Within HSE06, the (010) surface of Ta-Au compound TaAu5 (space group Amm2) (8.4 Å thick) (remark: doubtful: the cells may differ in a second way, such as a distortion that only some of them made, so their differences needn't come from the stated change) is found to have a work function φ of 4.81 eV.